Calculations on CH₃NHCH₂* on Ru(101̄1) with rev-vdW-DF2 yield a nearest surface Ru distance from adsorbate C of 2.17 Å, a nearest surface Ru distance from adsorbate H of 2.01 Å, a nearest surface Ru distance from adsorbate N of 2.14 Å, a largest C-H bond length inside the adsorbate of 1.15 Å, a C–N bond distance in the adsorbate of 1.48 Å and a N–H bond distance in the adsorbate of 1.03 Å.